First-principles data

We ran ωB97M-V//r2SCAN+rVV10 on OH adsorbed on hydroxylated β-Ga2O3(010), with 5.8 terminal OH and 5.8 bridging OH per nm² (coverage 0.73 per nm², intact) (remark: not checked against measurements) and found that its electronic adsorption energy ΔE_ads, exothermic negative is -0.71 eV.

When BH2N(C(CH3)(NCH3))(CH3) adsorbed on Ru(0001) is calculated with r2SCAN+rVV10//rev-vdW-DF2 (remark: the same calculation in rev-vdW-DF2 missed its lab check), the adsorbate binding energy (negative = attractive) is -4.02 eV and the E_f (vs. BH3(g), NH3(g), CH4(g), H2(g)) is -0.24 eV.

When trifluoroacetylacetone (enol) adsorbed on hydroxylated monoclinic ZrO2(-111), with 4.5 bridging OH per nm² (intact molecule, surface coverage 0.75 nm^-2) is calculated with RPBE-D3//r2SCAN+rVV10 (remark: not checked against measurements; at best metastable, as a reacted form is lower in r2SCAN+rVV10; a bond of the surface opens), the electronic adsorption energy ΔE_ads, exothermic negative is -1.03 eV.

When AlMe2Cl adsorbed on amorphous Al2O3 with 7.2 OH per nm² (coverage 0.90 per nm², intact) is calculated with RPA+rSE@PBEsol//r2SCAN+rVV10 (remark: not checked against measurements; one small patch, and a learned potential made the glass; counts from the monomer, though the vapour can be largely dimers; the surface is metastable, as it has a lower form; a bond of the surface opens), the electronic adsorption energy ΔE_ads, exothermic negative is -2.13 eV.

We ran ωB97M-V//r2SCAN+rVV10 on WF6 on hydroxyl-covered wurtzite ZnO (10-10) with μ1-OH, bridging OH and H2O densities of 3.0, 3.0 and 3.0 nm⁻², respectively (intact molecule, surface coverage 0.75 nm^-2) (remark: not checked against measurements; a bond of the surface opens) and found that its electronic adsorption energy ΔE_ads, exothermic negative is -1.89 eV.

When WF6 adsorbed at the bare (010) face of α-MoO3 (intact molecule, surface coverage 0.77 nm^-2) is calculated with r2SCAN+rVV10 (remark: not checked against measurements), the electronic adsorption energy ΔE_ads, exothermic negative is -0.40 eV.

We ran RPBE//rev-vdW-DF2 on AlHF2 on the Al-terminated (100) surface of RuAl (remark: the same calculation in rev-vdW-DF2 missed its lab check) and found that its adsorbate binding energy (negative = attractive) is -1.87 eV and its formation energy, ΔE_form, using solid Al, HF gas and H2 gas as references is -3.95 eV.

We ran optB88-vdW//rev-vdW-DF2 on CH3(ads) on F-precovered Ir(111) with an F areal density of 13.6 × 10^14 cm⁻² (lateral cell area: 1.03 nm²) (remark: the same calculation in rev-vdW-DF2 missed its lab check on clean surfaces) and found that its adsorbate binding energy (negative = attractive) is -2.45 eV and its ΔE_ads relative to the clean surface (positive = weaker adsorption) is -0.26 eV.

When atomic F adsorbed on fluorinated monoclinic HfO2(-111), with 18.3 F per nm² (θ = 0.76 nm⁻²) is calculated with HSE06-D3//r2SCAN+rVV10 (remark: not checked against measurements; the surface is metastable, as it has a lower form; a bond of the surface opens), the electronic adsorption energy ΔE_ads, exothermic negative is -1.74 eV and the ΔE_ads relative to ½ F2(g) is -0.96 eV.

We ran RPBE-D3//r2SCAN+rVV10 on AlEt3 adsorbed on bare α-quartz SiO2(0001), closed by siloxane bridges (intact molecule, surface coverage 0.70 nm^-2) (remark: not checked against measurements; counts from the monomer, though the vapour can be largely dimers) and found that its electronic adsorption energy ΔE_ads, exothermic negative is -0.62 eV.

We ran RPBE//rev-vdW-DF2 on atomic Br adsorbate/Mo(321) system (remark: the same calculation in rev-vdW-DF2 missed its lab check) and found that its adsorbate binding energy (negative = attractive) is -3.80 eV and its formation energy (reference species: HBr(g), H2(g)) is -2.20 eV.

When NF3 adsorbed on β-Si3N4(0001) with 6.0 F and 6.0 NH per nm² (coverage 0.67 per nm², intact) is calculated with r2SCAN+rVV10 (remark: not checked against measurements), the electronic adsorption energy ΔE_ads, exothermic negative is -0.28 eV.

We ran RPBE//rev-vdW-DF2 on CuO adsorbed on the Cu(111) surface (remark: the same calculation in rev-vdW-DF2 missed its lab check) and found that its adsorbate binding energy (negative = attractive) is -3.12 eV and its formation energy, ΔE_form, using solid Cu, H2O gas and H2 gas as references is 1.93 eV.

When SiH3Cl precursor or reactant on an unpassivated cubic TaN (100) surface, distorted (intact molecule, surface coverage 0.65 nm^-2) is calculated with r2SCAN+rVV10 (remark: this method missed its lab check; partly dissociated, with a bond stretched by over 18%; distant slab atoms move, so it may depend on the cell's size; the thin slab distorts; the surface is metastable, as it has a lower form; at best metastable, as a reacted form is lower in r2SCAN+rVV10), the electronic adsorption energy ΔE_ads, exothermic negative is -1.54 eV.

We ran ωB97M-V//r2SCAN+rVV10 on EtSH adsorbed on GaN(0001), with OH on three in four of the top Ga atoms and H2O on the rest (intact molecule, surface coverage 0.95 nm^-2) (remark: not checked against measurements; the slab has an unscreened polarization field; the surface is metastable, as it has a lower form) and found that its electronic adsorption energy ΔE_ads, exothermic negative is -0.47 eV.

When HCHO bound to the Si-terminated (210) face of HfSi (unit cell with b < c < a) is calculated with optB88-vdW//rev-vdW-DF2 (remark: the same calculation in rev-vdW-DF2 missed its lab check), the adsorbate binding energy (negative = attractive) is -1.89 eV and the reaction energy to form it from the gases CH4, H2O and H2 is 0.37 eV.

When CF4 on pristine rutile-type TiO2(110) (intact molecule, surface coverage 0.87 nm^-2) is calculated with r2SCAN+rVV10 (remark: not checked against measurements; depends on the slab's thickness), the electronic adsorption energy ΔE_ads, exothermic negative is -0.43 eV.

We ran HSE06-D3//r2SCAN+rVV10 on CO2 adsorbed on OH-terminated 4H-SiC(0001), with one OH on each top Si atom (intact molecule, surface coverage 1.02 nm^-2) (remark: not checked against measurements; an idealized termination) and found that its electronic adsorption energy ΔE_ads, exothermic negative is -0.21 eV.

We ran r2SCAN+rVV10 on H2S on H-terminated Ge(111), all top-layer Ge dangling bonds capped by H (intact molecule, surface coverage 0.80 nm^-2) (remark: not checked against measurements) and found that its electronic adsorption energy ΔE_ads, exothermic negative is -0.12 eV.

We ran rev-vdW-DF2 on adsorbed SiCl2I2 on Si-terminated tetragonal WSi2(112) (remark: this method missed its lab check; an adsorbate has partly split) and found that its adsorbate binding energy (negative = attractive) is -1.70 eV and its E_f (vs. HCl(g), SiH4(g), HI(g), H2(g)) is -4.56 eV.

When cyclo[C(CCH2)CHCHCHCH]* on Ru/Si-terminated CsCl-type RuSi(110) is calculated with RPBE//rev-vdW-DF2 (remark: the same calculation in rev-vdW-DF2 missed its lab check), the adsorbate binding energy (negative = attractive) is -0.62 eV and the formation energy (reference species: CH4(g), H2(g)) is 10.22 eV.

When TiCpCl3 adsorbed on N/Ti-terminated TiN(100) is calculated with optB88-vdW//rev-vdW-DF2 (remark: the same calculation in rev-vdW-DF2 missed its lab check), the adsorbate binding energy (negative = attractive) is -2.16 eV and the formation energy ΔEf with respect to solid titanium and gaseous CH4, HCl and H2 is -1.26 eV.

When hexafluoroacetylacetone (enol) adsorbed on bare AlN(10-10) (intact molecule, surface coverage 1.08 nm^-2) is calculated with r2SCAN+rVV10 (remark: not checked against measurements; at best metastable, as a reacted form is lower in r2SCAN+rVV10), the electronic adsorption energy ΔE_ads, exothermic negative is -3.61 eV.

When benzotriazole adsorbed on bare monoclinic WO3(001) (intact molecule, surface coverage 0.92 nm^-2) is calculated with ωB97M-V//r2SCAN+rVV10, the electronic adsorption energy ΔE_ads, exothermic negative is -1.47 eV.